compound & system & theory & remark & result \\
\hline
gas-phase fragmentation of the SnOCl⁻ anion to SnO⁻ and atomic chlorine & - & ωB97M-V//ωB97X-D3(BJ) & not checked against measurements & dissociation energy at 0 K 4.53 eV \\
Hf0.5Zr0.5O2 with the monoclinic P21/c structure and 25% cationic substitution by Ge & fully relaxed, single Hf12Zr12Ge8O64 SQS & r²SCAN & the monoclinic phase is strongly distorted & mean static permittivity (at fixed strain) 21.0; lowest principal static permittivity (at fixed strain) 15.9; middle principal static permittivity (at fixed strain) 21.0; highest principal static permittivity (at fixed strain) 26.2 \\